With r²SCAN, we obtain for SnGe5N8 (space group Pm) (-3.6% biaxial strain in the (001) plane, other dimensions held) an average nearest-neighbor distance of 1.822 angstrom, a d_min(Sn–first shell) of 1.958 angstrom and a distance from Sn to its farthest first-shell neighbor of 2.024 angstrom. Calculations on Ag2Te (silver telluride) (space group Fm-3m) (lattice fixed to that of K2Te) with GGA-PBE yield an average nearest-neighbor distance of 3.567 angstrom and an average distance from the Ag site to its 4 nearest neighbors of 3.567 angstrom. With GGA-PBEsol, we obtain for K2BiSbTe4 (space group P-1) (lattice fixed to that of Tl2BiSbTe4) an average nearest-neighbor distance of 3.128 angstrom and an average distance from the K site to its 6 nearest neighbors of 3.363 angstrom. Calculations on GaTaO4 (space group I41/amd) (on the lattice of AlTaO4) with GGA-PBEsol yield an average nearest-neighbor distance of 1.814 angstrom and an average distance from the Ga site to its 4 nearest neighbors of 1.776 angstrom. With GGA-PBE, we obtain for CuMnO2 (space group P-1) (lattice fixed to that of NaMnO2) (remark: doubtful: the cells may differ in a second way, such as a distortion that only some of them made, so their differences needn't come from the stated change) an average nearest-neighbor distance of 1.988 angstrom and an average distance from the Cu site to its 6 nearest neighbors of 2.389 angstrom. Calculations on GaAlBP3 (space group C2221) (+1.5% shear deformation between [010] and [001]) with GGA-PBE yield an average nearest-neighbor distance of 2.132 angstrom, a d_min(P–first shell) of 2.009 angstrom and a distance from P to its farthest first-shell neighbor of 2.039 angstrom. With GGA-PBE, we obtain for FePtNi6 (space group Pmm2) (ε_biax = -1.5% in the (001) plane, all other strains zero) an average nearest-neighbor distance of 2.481 angstrom, a d_min(Pt–first shell) of 2.520 angstrom and a distance from Pt to its farthest first-shell neighbor of 2.555 angstrom. With rev-vdW-DF2, we obtain for Ga4B2N3P3 (space group P3m1) (lattice fixed to that of Al4B2N3P3) an average nearest-neighbor distance of 1.946 angstrom and an average distance from the Ga site to its first coordination shell of 2.472 angstrom.